According to PBEsol, neutral antisite Ni on the Se sublattice in hexagonal nickel selenide (P63/mmc, No. 194) (32-atom cell, Ni-rich) has a formation energy of 0.98 eV.
At the PBEsol level, a neutral C vacancy (site 1 of 2) in 4H-silicon carbide (P63mc, No. 186) (72-atom cell, Si-rich) shows a formation energy of 4.14 eV.
According to HSE06, a (101) surface slab of GeO2 (germanium dioxide) (about 7 Å thick, with S for the outermost O) has a computed band gap of 2.07 eV.
According to HSE06@PBE, the Cd2HgTe3(100) surface (I-4m2, No. 119) (9.4 Å film) has an ionization potential of 5.61 eV.
According to PBE, the BaLu2Zr(11-20) surface (P-6m2, No. 187) (5.2 Å film) (remark: doubtful: it includes the strain energy of another functional's geometry) has a surface energy of 0.86 J/m2.
According to PBEsol, a sheet of InS (P63/mmc) (4 layers) has an electron affinity of 4.89 eV.
According to HSE06@PBE, the zincblende Si0.5Ge0.5(110) surface (7.8 Å film, hydrogen-capped) has a computed band gap of 1.85 eV. When Si0.5Ge0.5 (alloy, amorphous) is measured, the optical gap is 1.43 eV (film, hydrogenated a-Si,Ge:H, about 50 at.% Ge, magnetron sputtered, Tauc plot).
At the PBEsol level, the SrSnP(110) surface (P4/nmm, No. 129) (9.2 Å film) shows a surface energy of 0.44 J/m2.
According to LDA, ordered AlP0.5As0.5 (R3m, No. 160) (remark: doubtful: it includes the strain energy of another functional's geometry) has a formation energy of -0.53 eV/atom.
At the PBE+D3(BJ) level, a 2D sheet of tolbachite (copper(II) chloride) (1 layer) shows a magnetic moment of 0.33 μB/atom.
According to r2SCAN, ordered Sc0.5In0.5N (C2/m, No. 12) has a formation energy of -1.02 eV/atom.
At the PBE level, ordered Ba0.5Ca0.5ZrO3 (Imm2, No. 44) shows a lattice constant a of 5.906 Å, a lattice constant b of 8.220 Å, a lattice constant c of 5.850 Å, a density of 5.330 g/cm³, a mean distance to the nearest neighbour of 2.186 Å and a shortest distance between two atoms of 2.088 Å.
According to r2SCAN, the TiGeSi(100) surface (Fdd2, No. 43) (6.1 Å film) has a surface energy of 1.88 J/m2.
According to r2SCAN, the Al2NP(11-20) surface (P3m1, No. 156) (6.9 Å film) has a mean distance to the nearest neighbour of 1.955 Å, a distance between the film's outermost nuclei of 6.307 Å and a shortest distance between two atoms of 1.800 Å.
According to PET-OMAD-S (machine-learned potential), Zr substituting for V in Hf2V2GeSi (P4mm) (1 in 8) has a substitution energy of 0.43 eV.
According to r²SCAN+rVV10, S-site Br (next to 1 Mo and 2 Nb) in NbWMo2S8 (Pmm2, No. 25) (1 in 16) has a density of states within about 0.4 eV of the Fermi level of 0.183 states/eV per atom.
At the r2SCAN level, a neutral C interstitial in pyrite-type SiAs2 (Pa-3) (24-atom cell) shows a density of states within about 0.4 eV of the Fermi level of 0.209 states/eV per atom.
At the PBE level, Al substituting for Zn in Zn2La (Fd-3m) (6.25% Al) shows a lattice constant a of 7.997 Å, a mean distance from the doped site to its 6 nearest neighbours of 2.834 Å and a change in volume per atom of -0.078 %.
At the PBEsol level, a (100) surface slab of Ag3Sn (about 7 Å thick, with Au for the outermost Ag) shows a work function of 4.72 eV.
At the r2SCAN level, VSiC2 (P3m1, No. 156) shows a density of states within about 0.4 eV of the Fermi level of 0.383 states/eV per atom.
At the PBE level, the (100) surface of MnSnGe (P4/nmm) (6.5 Å film) (remark: not the ground state) shows a work function of 4.40 eV.
At the PET-OMat-S (machine-learned potential) level, Ga4Al2As5N (Pm, No. 6) shows a shear modulus (Hill average) of 40.85 GPa, a Young's modulus (Hill average) of 102.4 GPa, a highest zone-centre vibration of the computed cell of 595.3 cm⁻¹, an energy of mixing from Ga2AlN3 and Ga2AlAs3 in the Pm structure of 108.4 meV/atom, a Poisson's ratio (Hill average) of 0.253 and a Vickers hardness (empirical estimate) of 6.168 GPa.
According to MACE-MPA-0 (machine-learned potential), ordered Na0.5Li0.5CuO (Immm, No. 71) has a formation energy of -1.15 eV/atom.
At the r2SCAN level, the (110) surface of LiF (Fm-3m) (15.6 Å film) shows an ionization potential of 7.56 eV. As measured, LiF (Fm-3m) has an ionisation energy of 12 eV (photoemission threshold, Eg + Ea).
At the PBE level, O-site As (next to 1 Nb and 2 W) in ordered NbW0.5Mo0.5O4 (Pmmm, No. 47) (4.17% As) shows a density of states within about 0.4 eV of the Fermi level of 0.466 states/eV per atom.
At the RPBE level, a neutral Pd vacancy in SrPd2Ge2 (I4/mmm, No. 139) (25-atom cell, from the pure elements) (remark: doubtful: it includes the strain energy of another functional's geometry) shows a formation energy of 1.35 eV.
According to PBE, neutral antisite C on the Ge sublattice (site 1 of 5) in SnSi5Ge5C (Pm, No. 6) (24-atom cell, from the pure elements) (remark: doubtful: it includes the strain energy of another functional's geometry) has a formation energy of 1.74 eV.
According to rVV10, Sn (tin) (P63/mmc, No. 194) (remark: doubtful) has a density of states within about 0.2 eV of the Fermi level of 0.067 states/eV per atom.
According to r2SCAN, the TiTaRu2(110) surface (P4/mmm, No. 123) (8.7 Å film) (remark: doubtful) has a density of states within about 0.2 eV of the Fermi level of 0.641 states/eV per atom.
At the PBEsol level, a neutral Mo vacancy (site 1 of 5) in ordered W0.125Mo0.875N (Pmm2, No. 25) (32-atom cell, from the pure elements) shows a formation energy of 1.41 eV.
According to PBEsol, the TiRuNiGa(110) surface (P4mm, No. 99) (8.7 Å film) has a work function of 4.60 eV.
According to PET-OMAD-S (machine-learned potential), ordered Ge0.5Sn2Si0.5N4 (Pm, No. 6) has a highest zone-centre vibration of the computed cell of 900.6 cm⁻¹ and an energy of mixing from GeSi5N8 and GeSn5N8 in the Pm structure of 36.63 meV/atom.